[PW91] beta-Si3N4, Sb_Si center, substituted fraction x = 1/12 (remark: doubtful): total spin moment per cell = 0.498 Bohr magnetons, highest spin moment of any atom = 0.107 Bohr magnetons
[PBE+D3(BJ)] InGa3Se4 in P3m1, Zn substituting for In, 1 in 4 (remark: doubtful): total spin moment per cell = 0.168 Bohr magnetons, highest spin moment of any atom = 0.010 Bohr magnetons
[PBEsol] Al4As3P in P-43m, V_Al (q = 0) center, 32-atom supercell (remark: doubtful: the moment doesn't fit the electron count, so bands are partly filled on this k-mesh): total spin moment per cell = 1.719 Bohr magnetons, highest spin moment of any atom = 0.150 Bohr magnetons
[PBEsol] InTe, Zn_In center in a sheet, substituted fraction x = 1/18 (remark: doubtful): total spin moment per cell = 0.500 Bohr magnetons, highest spin moment of any atom = 0.034 Bohr magnetons
[PBEsol] NaCrO2 in C2/m, O_i (q = 0) center, 32-atom supercell: total spin moment per cell = 0.000 Bohr magnetons, highest spin moment of any atom = 2.678 Bohr magnetons
[r²SCAN] SnSi3C4 in P-43m, neutral Sn vacancy, 64-atom cell: total spin moment per cell = 2 Bohr magnetons, highest spin moment of any atom = 0.289 Bohr magnetons
[PBEsol] Al3P2As in P3m1, Cu_i (q = 0) center, 24-atom supercell (remark: doubtful): total spin moment per cell = 0.002 Bohr magnetons, highest spin moment of any atom = 0.000 Bohr magnetons
[r2SCAN+D3(BJ)] NaAuF4 in I4/mcm, F_i (q = 0) center, 24-atom supercell: total spin moment per cell = 0.999 Bohr magnetons, highest spin moment of any atom = 0.383 Bohr magnetons
[PBEsol] HgCd3S2Se2 in P3m1, Cu substituting for Cd (next to 4 Se), 1 in 12 (remark: doubtful: the moment doesn't fit the electron count, so bands are partly filled on this k-mesh): total spin moment per cell = 0.554 Bohr magnetons, highest spin moment of any atom = 0.148 Bohr magnetons
[PBEsol] wurtzite MgTe in P63mc, Sb substituting for Te, 1 in 18: total spin moment per cell = 0.998 Bohr magnetons, highest spin moment of any atom = 0.219 Bohr magnetons
[r²SCAN] In4Se3S, Cd_In center (site 4 of 4) in a sheet, x_Cd = 12.5%: total spin moment per cell = 1 Bohr magnetons, highest spin moment of any atom = 0.130 Bohr magnetons
[PBE] Cd2HgS2Se in P3m1, P_S center (next to 3 Cd and 1 Hg), substituted fraction x = 1/12 (remark: doubtful): total spin moment per cell = 0.138 Bohr magnetons, highest spin moment of any atom = 0.018 Bohr magnetons
[PBEsol] orthorhombic BaTiO3, V_O (q = 0) center (next to 2 Ti), 30-atom supercell (remark: doubtful): total spin moment per cell = 0.389 Bohr magnetons, highest spin moment of any atom = 0.077 Bohr magnetons
[LDA] In2S3 in R-3c, Ge_In center, substituted fraction x = 1/12 (remark: doubtful: the moment doesn't fit the electron count, so bands are partly filled on this k-mesh): total spin moment per cell = 0.879 Bohr magnetons, highest spin moment of any atom = 0.158 Bohr magnetons
[LDA+U] FeOCl in P2/c, Se_Cl center, substituted fraction x = 1/12: total spin moment per cell = 1 Bohr magnetons, highest spin moment of any atom = 4.203 Bohr magnetons
[PBE+U] LiCrTiO4 in Imma, V_Cr (q = 0) center, 28-atom supercell: total spin moment per cell = 2 Bohr magnetons, highest spin moment of any atom = 2.128 Bohr magnetons
[PBEsol0] ZrSiC2 in P63mc, Sc_Zr center, x_Sc = 25% (remark: doubtful: the moment doesn't fit the electron count, so bands are partly filled on this k-mesh): total spin moment per cell = 0.520 Bohr magnetons, highest spin moment of any atom = 0.317 Bohr magnetons
[r²SCAN] MgZn3O4 in Amm2, V_Zn (q = 0) center (site 2 of 2), 32-atom supercell: total spin moment per cell = 2 Bohr magnetons, highest spin moment of any atom = 0.362 Bohr magnetons
[LAK] As2Se3, neutral As-on-Se antisite (site 1 of 2) in a sheet, 30-atom cell: total spin moment per cell = 1 Bohr magnetons, highest spin moment of any atom = 0.322 Bohr magnetons
[PBEsol] ScBiFe2O6 in R3, Ni_Fe center (3-fold site), substituted fraction x = 1/8: total spin moment per cell = 2.043 Bohr magnetons, highest spin moment of any atom = 3.691 Bohr magnetons
[r²SCAN] ZnCdC2O6 in R-3, V_C (q = 0) center, 40-atom supercell: total spin moment per cell = 4 Bohr magnetons, highest spin moment of any atom = 1.125 Bohr magnetons
[LDA] ZrTiS4 in P-3m1, As substituting for S (next to 3 Zr), 1 in 16 (remark: doubtful): total spin moment per cell = 0.404 Bohr magnetons, highest spin moment of any atom = 0.082 Bohr magnetons
[LDA] Cd3MgZn2S4Se2 in P3m1, Zn_Se (q = 0) center (next to 1 Mg and 3 Zn), 36-atom supercell (remark: doubtful): total spin moment per cell = 0.443 Bohr magnetons, highest spin moment of any atom = 0.051 Bohr magnetons
[PBEsol] K6MnO4 in P63mc, V_O (q = 0) center (8-fold site), 44-atom supercell: total spin moment per cell = 20 Bohr magnetons, highest spin moment of any atom = 3.613 Bohr magnetons